{"compound": "nitrided SiO2 on the polar faces of 4H-SiC", "system": "O vacancy with added H (charge 0; spin moment 1 μB; 1.6 Å into the amorphous SiO2 from the interface at the Si face (0001) of 4H-SiC; nearest its centre are Si at 0.7 Å, O at 1.5 Å and O at 1.5 Å) in a stack", "method": "PBEsol on HSE06 geometries", "remark": "atoms' shifts narrowly missed their lab check; one small model of the interface; a lower structure may be missing", "defect-induced Si 2p BE shift in the initial-state approximation (one atom, 4.7 Å from the defect center) [eV]": 0.01, "defect-induced O 1s BE shift in the initial-state approximation (one atom, 4.9 Å from the defect center) [eV]": 0.03, "defect-induced C 1s BE shift in the initial-state approximation (one atom, 4.9 Å from the defect center) [eV]": 0.04, "defect-induced O 1s BE shift in the initial-state approximation (one atom, 5.2 Å from the defect center) [eV]": 0.05}
{"compound": "amorphous SiO2 with an orthorhombic Hf0.5Zr0.5O2(100) overlayer", "system": "O vacancy with added Cl (charge 0; spin moment 1 μB; 0.6 Å into the orthorhombic Hf0.5Zr0.5O2 from the interface; nearest its centre are Cl at 0.0 Å, Zr at 2.4 Å and Hf at 2.5 Å) in a stack", "method": "PBEsol on HSE06 geometries", "remark": "atoms' shifts narrowly missed their lab check; one small model of the interface; the alloy is an ordered stand-in", "defect-induced Si 2p BE shift in the initial-state approximation (one atom, 2.8 Å from the defect center) [eV]": 0.18, "defect-induced Hf 4f BE shift in the initial-state approximation (one atom, 2.8 Å from the defect center) [eV]": 0.24, "defect-induced Si 2p BE shift in the initial-state approximation (one atom, 2.9 Å from the defect center) [eV]": 0.20, "defect-induced ΔE_B(O 1s) (initial state, one atom 2.9 Å from the defect center, lower of 2 distinct values there) [eV]": -0.12, "defect-induced O 1s BE shift without final-state effects (mean of 2 atoms 2.9 Å from the defect center, higher signed value of the 2 site types there) [eV]": 0.10, "defect-induced O 1s BE shift in the initial-state approximation (one atom, 3.0 Å from the defect center) [eV]": 0.13}
{"compound": "SiO2 on strained Si0.75Ge0.25(001) lattice-matched in plane to Si", "system": "Ge vacancy (charge -1; spin moment 1 μB; 2.1 Å into the Si0.75Ge0.25 from the interface; nearest its centre are Si at 0.8 Å, Si at 2.1 Å and O at 2.2 Å) in a stack", "method": "PBEsol on HSE06 geometries", "remark": "atoms' shifts narrowly missed their lab check; one small model of the interface; the alloy is an ordered stand-in", "defect-induced Si 2p BE shift in the initial-state approximation (one atom, 0.8 Å from the defect center) [eV]": 0.06, "defect-induced Si 2p BE shift in the initial-state approximation (one atom, 2.1 Å from the defect center) [eV]": -0.70, "defect-induced O 1s BE shift in the initial-state approximation (one atom, 2.2 Å from the defect center) [eV]": -0.69, "defect-induced Ge 2p BE shift in the initial-state approximation (one atom, 2.3 Å from the defect center) [eV]": -0.55, "defect-induced Si 2p BE shift in the initial-state approximation (one atom, 2.4 Å from the defect center) [eV]": -0.65, "defect-induced O 1s BE shift in the initial-state approximation (one atom, 2.4 Å from the defect center) [eV]": -0.85}